{"compound": "ordinary Al–O bond near the interface between the Al2O3 film and the As-terminated GaAs(001) surface", "system": "2.7 Å into the amorphous Al2O3 from interface 1, the upper As-terminated (001) face of GaAs against Al2O3, total charge 0, reaction: Al-O + H2 → Al-H + H-O", "method": "r2SCAN", "remark": "one path at one site in one model; the bonds that change differ from those named; only H's modes are counted; not checked against measurements", "ZPE correction to the forward barrier (H) [eV]": -0.003, "zero-point correction to the forward migration or reaction barrier for ²H [eV]": -0.002, "zero-point contribution to the barrier of the back reaction with hydrogen [eV]": -0.143, "zero-point energy correction to the reverse barrier for deuterium [eV]": -0.101, "zero-point energy of the products minus that of the reactants, with hydrogen [eV]": 0.140, "zero-point energy contribution to ΔE of reaction, with deuterium [eV]": 0.099}
{"compound": "bare Rh(111) surface", "system": "etch step CCl4(g) → CCl3 (on 2 Rh) + Cl (on 3 Rh), where the CCl3 is held only through its Cl, with no bond from its C to the surface (CCl4 breaking its C-Cl bond), 0.99 nm² cell", "method": "RPBE//r2SCAN+rVV10", "remark": "not checked against measurements; its electronic state is in doubt; r2SCAN+rVV10's magnetism here may be an artefact", "E(TS) − E(adsorbed state) [eV]": 0.04, "transition-state energy relative to the separated reactants [eV]": 0.55, "effective activation energy E_a,eff (largest uphill climb from any state to a later one) [eV]": 0.55}
{"compound": "non-polar orthorhombic HfO2 (space group Pbcn) doped with 6.25 cat.% Gd and charge-balanced by oxygen vacancies on 1.56% of oxygen sites", "system": "clamped to the polar phase's (111) plane at +3% biaxial strain, in its own lowest orientation, one quasi-random Hf30Gd2O63 cell", "method": "r2SCAN", "remark": "not checked against measurements", "ΔE vs. polar Pca21 film [meV per formula unit]": 15.3}
{"compound": "4H-SiC", "space_group": "P63mc", "system": "Mg on Si's site next to Mg on Si's site, in its lowest form at each charge", "method": "HSE06", "remark": "the spin is unsure; not checked against measurements", "CTL (+1/0) referenced to the valence band edge, cell volume changed hydrostatically by -1.5% [eV]": 0.350, "CTL (+1/0) referenced to the valence band edge, cell volume changed hydrostatically by +1.5% [eV]": 0.351, "defect level E(+1/0) − E_v, (001) biaxial strain of -2% [eV]": 0.377, "defect level E(+1/0) − E_v, (001) biaxial strain of +2% [eV]": 0.207, "(+1/0) charge transition level above the VBM at -1% strain under uniaxial stress along [100], most favorable defect orientation [eV]": 0.289, "(+1/0) charge transition level above the VBM at +1% strain under uniaxial stress along [100], most favorable defect orientation [eV]": 0.279}
{"compound": "SiO2(101) surface in the α-cristobalite phase with a silanol number of 4.9 OH/nm² (single silanols)", "system": "etch step (*NH)Si(CH3)3 + HCl(g) → *NH2 + SiCl(CH3)3(g) (HCl breaking the last Si-N back bond), 1.63 nm² cell", "method": "rev-vdW-DF2//r2SCAN+rVV10", "remark": "not checked against measurements", "reaction energy from separated reactants to separated products [eV]": -0.31, "ΔE (separated reactants → adsorbed products) [eV]": -0.73, "desorption energy E_des of the volatile product [eV]": 0.43}
{"compound": "single adatom of Co on the Cu(100) substrate capped with one pseudomorphic Zn layer", "method": "transition-state theory on r2SCAN+rVV10", "remark": "not checked against measurements; the search for paths was incomplete; the adatom is metastable, as it's lower once it enters or rearranges the surface; a lower route may have been missed; the adatom is partly embedded, or the surface buckles under it; the added element's arrangement is assumed; the prefactor is assumed, and may be tenfold off", "per-path rate constant for adatom exchange with a surface atom at 25 °C [s⁻¹]": 640, "per-path rate constant for adatom exchange with a surface atom at 100 °C [s⁻¹]": 58000, "per-path rate constant for adatom exchange with a surface atom at 250 °C [s⁻¹]": 9.8e+06, "per-path rate constant for adatom exchange with a surface atom at 400 °C [s⁻¹]": 1.7e+08}
{"compound": "SiH3(NiPr2) adsorbed on fluorinated anatase TiO2(101), with 5.2 terminal F and 5.2 bridging F per nm²", "system": "coverage 0.86 per nm², intact", "method": "HSE06-D3//r2SCAN+rVV10", "remark": "not checked against measurements; the program warned about an electronic state; the gap nearly closes, so it's sensitive to the cell and method", "adsorption energy, defined as E(adsorbate/surface) − E(surface) − E(free adsorbate) [eV]": -0.62}
{"compound": "amorphous In-Ga-Zn oxide (In:Ga:Zn = 3:1:1)", "system": "O atom (bonded to 1 In, 1 Ga and 1 Zn; 3.91 Å from the defect) at interstitial H (charge -1; as a hydroxyl; nearest metals Ga at 2.4 Å, Zn at 2.5 Å, In at 2.6 Å, In at 2.8 Å and In at 2.9 Å)", "method": "HSE06 on r2SCAN geometries", "remark": "such values missed their lab check; a learned potential made the glass; it may ionize in a larger cell; metals trap two of the electrons, and in HSE06 such forms are almost never as stable as charge +1; includes a lasting rearrangement of the glass", "¹⁷O quadrupolar coupling constant C_Q [MHz]": 5.16}
{"compound": "bare Mo(110)", "system": "ordered monolayer of the carboxylic acid C12H22O2 (R-COOH → RCOO* + ½ H2, R = undec-10-enyl), 4.77 molecules per nm², 1 per cell", "method": "rev-vdW-DF2", "remark": "not checked against measurements; a carboxylate has bent over, and binds through its carbon too", "ΔE_rxn per molecule (vs uncoated surface + gas, negative if favourable) [eV]": -3.13, "ΔE_rxn per unit area (vs uncoated surface + gas, negative if exothermic) [eV/nm²]": -14.9}
{"compound": "decomposition of surface-bound CH3C(CH3)OH to surface-bound CH3C(CH3)O and hydrogen adatom on Pt(111)", "method": "harmonic transition-state theory on RPBE//rev-vdW-DF2", "log10 of the forward rate constant in s⁻¹ at 200 °C": 4.1, "log10 of the forward rate constant in s⁻¹ at 300 °C": 5.5, "log10 of the forward rate constant in s⁻¹ at 400 °C": 6.5, "log10 of the reverse rate constant in s⁻¹ at 300 °C, per site at unit coverages": 2.2}
{"compound": "monoclinic hafnium oxide", "system": "vacancy–S complex (Va_O–S_O), charge +1, spin 1/2, on the O site with 3 Hf at a mean 2.08 Å and the O site with 3 Hf at a mean 2.08 Å, about C1 symmetry, nucleus: Hf with 6 O at 2.03 to 2.24 Å and 1 S at 3.24 Å, 3.43 Å from the atom with the most spin", "method": "HSE06", "remark": "hardly checked against measurements for such a metal; the orbital term is left out, and may be large; the isotropic part lacks core polarization", "isotropic component of the ¹⁷⁷Hf hyperfine tensor [MHz]": 125, "¹⁷⁷Hf dipolar HFC A_dip (A∥ = A_iso + 2A_dip) [MHz]": 9.47}
{"compound": "amorphous In-Zn oxide (In:Zn = 2:1)", "system": "O atom (bonded to 1 In and 2 Zn; to 2 In and 2 Zn without the defect; 3.48 Å from the defect) at an O vacancy (charge 0; the missing O was bonded to 3 In and 1 Zn; nearest metals In at 1.6 Å, Zn at 1.8 Å, In at 2.0 Å, In at 2.9 Å and In at 3.7 Å)", "method": "LAK on r2SCAN geometries", "remark": "such values missed their lab check; a learned potential made the glass; includes a lasting rearrangement of the glass", "¹⁷O quadrupolar coupling constant C_Q [MHz]": 3.37}
{"compound": "Nb4N3", "space_group": "I4/mmm", "system": "In diffusion by exchange with a vacancy, on Nb's site, paired with a vacancy of Nb", "method": "RPBE on r2SCAN geometries", "remark": "not checked against measurements; activation energies built on it missed their lab check", "migration barrier within the (001) plane [eV]": 3.76, "upper-bound activation energy for migration in three dimensions [eV]": 4.15, "highest transition-state energy among the impurity hops, referenced to the ground-state impurity–vacancy complex [eV]": 2.52}
{"compound": "h-BN", "space_group": "P63/mmc", "system": "C on N's site next to O on N's site, at the measured lattice, charge +1, spin 1/2, about Cs symmetry, nucleus: B with 1 N at 1.40 Å, 1 C at 1.49 Å and 1 O at 1.49 Å, 1.49 Å from the atom with the most spin", "method": "r2SCAN on HSE06 geometries", "remark": "in a test radical the isotropic part was over 25% off the all-electron value", "¹¹B Fermi contact term A_iso [MHz]": -21.8, "dipolar hyperfine coupling T of ¹¹B (A∥ = a_iso + 2T) [MHz]": -2.75}
{"compound": "In2O3 in the amorphous state", "system": "O atom (of a hydroxyl; neighbours In at 2.10 Å (which has 6 O), In at 2.27 Å (6 O), In at 2.48 Å (7 O); H at 0.973 Å; 0.97 Å from the defect) at interstitial H (charge +1; as a hydroxyl; nearest metals In at 2.4 Å, In at 2.4 Å, In at 2.5 Å, In at 2.7 Å and In at 3.5 Å), 1 eV broadening, energy scale calibrated to ZnO's measured peak", "method": "r2SCAN with half a core hole", "remark": "such values missed their lab check; a learned potential made the glass; the structure isn't a minimum in HSE06", "O K-edge absorption threshold (taken at a cross-section of 0.25 Mb) [eV]": 533.64, "centre of gravity of the oxygen K-edge X-ray absorption spectrum over 528–548 eV [eV]": 539.63, "E_peak (O K-edge XAS, peak 1 of 2) [eV]": 535.7, "position of the 2nd of 2 oxygen K-edge absorption peaks [eV]": 539.6}
{"compound": "gaseous ZrH", "system": "name: zirconium monohydride", "method": "r2SCAN-D4//ωB97X-D3(BJ)", "remark": "a ground state's spin is unsure", "adiabatic electron affinity [eV]": 0.61}
{"compound": "SiBr2* dissociation to SiBr* + Br* over Si-terminated HfSi(210) (lattice constants b < c < a)", "method": "optB88-vdW//rev-vdW-DF2", "remark": "the same calculation in rev-vdW-DF2 missed its lab check", "E_a from the adsorbed reactant [eV]": 0.07, "E_a,app (from the gas-phase reactant) [eV]": -2.79}
{"compound": "β-gallium oxide", "system": "Co on the Ga site, on the Ga site with 6 O neighbours at a mean 2.00 Å, net spin 0 μB at charge 0 and 1 μB at charge -1, in a metastable form at charge -1", "method": "HISS + one-dimensional multiphonon theory with HSE06 coupling", "remark": "the spin is unsure; a lower electronic state was found; a real capture probably passes through an excited state; the host also self-traps holes; other routes probably dominate; such values missed their lab check badly, and real capture can be far faster", "hole-capture cross section of the -1 charge state at 300 K, direct multiphonon process [cm²]": 9.6e-22}
{"compound": "β-Si3N4", "space_group": "P63/m", "system": "C on Si's site next to Hf on Si's site, charge -2, atom: N with 1 C at 1.31 Å, 1 Si at 1.74 Å and 1 Hf at 2.11 Å, 1.3 Å from the defect", "method": "r2SCAN", "ground-state Bader charge of N [e]": -1.75, "defect-induced change in the Bader charge on nitrogen [e]": 0.56}
{"compound": "Al2O3 (amorphous, F coverage 7.2 nm⁻²)", "system": "etch step HBr(g) → Br (on 1 Al) + H (on 1 O), with the surface's O-Al and O-Al parted (HBr splitting its H-Br bond, starting over Al and O), 1.11 nm² cell", "method": "transition-state theory on r2SCAN+rVV10", "remark": "not checked against measurements; a lower path may exist; a surface atom is also pulled from its site; one patch of a glass that a learned potential made; the surface is metastable, as it has a lower form", "log10 of the reaction rate per free site in s⁻¹ from the gas phase at 1 Torr and 600 °C": 4.3, "log10 of the elementary-step rate constant in s⁻¹ from the adsorbed state at T = 25 °C": 7.1, "log10 of the elementary-step rate constant in s⁻¹ from the adsorbed state at T = 250 °C": 9.6, "log10 of the elementary-step rate constant in s⁻¹ from the adsorbed state at T = 600 °C": 11.0}
{"compound": "thermal ALD of CuAl on Al/Cu-terminated η2-CuAl(001) (axes b < c < a) from Cu(acac)2, then Al(CH3)2Cl, then H2", "system": "doses: 10 Pa for 2 s then 100 Pa for 10 s then 100 Pa for 10 s, with 5 s purges, acac: acetylacetonate", "method": "a mean-field microkinetic model on optB88-vdW//rev-vdW-DF2 (worse than guessing on published processes)", "remark": "this model missed its lab check; growth from the precursor alone may be false; the precursor already loosens a ligand as it lands; the model has no sink for the precursor's carbon, so any that stays limits growth; saturation is unsure, as dense layers rebuild the surface; no growth of CuAl, with solid Al2O3 favoured; that may be false, as this functional puts deposition too far uphill", "net growth per cycle (GPC) of Al at 100 °C [atoms/nm²]": -0.0089, "net growth per cycle (GPC) of Cu at 100 °C [atoms/nm²]": 0.00, "net growth per cycle (GPC) of Al at 200 °C [atoms/nm²]": 0.00, "net growth per cycle (GPC) of Cu at 200 °C [atoms/nm²]": 0.0092, "net growth per cycle (GPC) of Al at 400 °C [atoms/nm²]": 0.0066, "net growth per cycle (GPC) of Cu at 400 °C [atoms/nm²]": 0.014}
{"compound": "AlN(10-10), with one OH on each top Al and one H on each top N", "system": "recoil ejection of Al from the surface, kick along the outward normal to the Al atom, which has 4 Al-N bonds to the surface and lies 3.09 Å below the highest atom, 0.93 nm² cell at 0 K, one trajectory after a recoil of 24.74 eV", "method": "r2SCAN molecular dynamics", "restoring force on Al at 97.39 fs [eV/Å]": 0.43, "restoring force on Al at 113.34 fs [eV/Å]": 0.26}
{"compound": "cleavage of the Si–O bond by aqueous F⁻ in the SiF3-OSiH3 cluster model of SiO2", "system": "2 further explicit waters, etchant at 1 mol/L, associative path", "method": "PBE0-D3(BJ)/SMD//B3LYP-D4", "remark": "this method missed its lab check", "Gibbs free energy of the product complex relative to the separated reactants at 25 °C [kJ mol⁻¹]": -32.1}
{"compound": "Ru-for-Co substitution at the Σ3 (112)[1-10] STGB of fluorite-structured CoSi2", "system": "0.96 solute atoms per nm²", "method": "RPBE", "remark": "not checked against measurements", "ΔE_seg, most stable site, referenced to the like site in bulk CoSi2 (negative for binding) [eV]": -0.87}
{"compound": "α-AlF3 (01-12) surface with one additional AlF3 unit on it", "system": "ligand transfer F* + AlCl(CH3)2 → CH3* + AlFCl(CH3), which hands CH3 to the added Al atom (originally bonded to 5 F), 1.92 nm² cell", "method": "r2SCAN+rVV10", "remark": "this method missed its lab check on barriers; a higher saddle may lie on the way; a more strongly bound state lies off this path; the barrier may be largely the molecule's release from another site", "max_(i<j) (E_j − E_i) along the reaction path, including desorption [eV]": 2.12}
{"compound": "Si0.5Ge0.5(100)-(2×1), with one H on each dimer atom", "system": "band of the Si-H stretch of SiH bonded to Ge and two Si (mixed with the Si-H stretch of SiH bonded to two Ge and Si; Si-H stretch of SiH bonded to three Ge; one mode per cell), 1.2 nm² cell", "method": "rev-vdW-DF2", "remark": "not checked against measurements; one random arrangement of the alloy", "per-cell infrared absorption intensity for light polarized normal to the surface [km/mol]": 3.4}
{"compound": "the reaction Al(acac)I* → Al(acac)* + I* on Al-terminated Ni2Al3(10-11)", "system": "acac: acetylacetonate", "method": "optB88-vdW//rev-vdW-DF2", "remark": "this method puts whole depositions too far uphill", "ΔE_r (each adsorbed species calculated separately) [eV]": 0.10}
{"compound": "clean Si(001)-2×1", "system": "band of the bend of SiH bonded to B, two Si and Sn (2 modes per cell) at the reacting site after the step BH3(g) → BH2* + H* (at the two atoms of one dimer (bare Si and bare Sn)), 2.4 nm² cell", "method": "PBEsol", "remark": "not checked against measurements; the product may have lower forms; rough, from few k-points", "integrated IR absorption intensity per cell, summed over both in-plane polarisations [km/mol]": 800}
{"compound": "antipolar orthorhombic (Pbca) Hf0.5Zr0.5O2 with Ce on 12.5% of the cation sites", "system": "clamped to the polar phase's (001) plane at 0% biaxial strain, in its own lowest orientation, one quasi-random Hf14Zr14Ce4O64 cell", "method": "r2SCAN+rVV10", "volume per cation site [Å3]": 34.18, "average in-plane normal stress, (σ_1 + σ_2)/2, tension positive [GPa]": -0.6}
{"compound": "Ti diffusing along the (11-23)[1-100] STGB of hcp Ru", "method": "PBEsol", "remark": "the same calculation in r2SCAN missed its lab check", "substitutional Ti energy relative to the most stable Ti site there [eV]": 0.00, "energy of the Ti_Ru–V_Ru pair relative to the most stable Ti state there [eV]": 1.63, "relative stability of the Ti interstitial/interstitialcy (energy above the lowest-energy Ti state there) [eV]": 1.87}
{"compound": "amorphous gallium-zinc oxide (5:1 Ga:Zn)", "system": "Zn atom (bonded to 4 O and 1 H; to 5 O without the defect; 2.23 Å from the defect) at interstitial H (charge -1; as H on metal; nearest metals Ga at 1.6 Å, Zn at 2.2 Å, Zn at 2.8 Å, Ga at 2.9 Å and Ga at 3.0 Å)", "method": "LAK on r2SCAN geometries", "remark": "such values missed their lab check; a learned potential made the glass; usually not the lowest form at this charge", "⁶⁷Zn quadrupolar coupling constant C_Q [MHz]": -27.2}
{"compound": "the reaction CHC(CF3)O* + O* → CC(CF3)O* + OH* on Ir(100)", "method": "r2SCAN+rVV10//rev-vdW-DF2", "remark": "not checked against measurements", "ΔE_r (each adsorbed species calculated separately) [eV]": 0.24}